Calculated properties

| Compound | Symmetry | Theory | Remark | Alloy formation enthalpy from the R-3m parent compounds GaS and GaSe [meV atom⁻¹] |
|---|---|---|---|---|
| ordered GaSe0.5S0.5 | P1 | r²SCAN+rVV10 | doubtful: it includes the strain energy of another functional's geometry | 3.990 |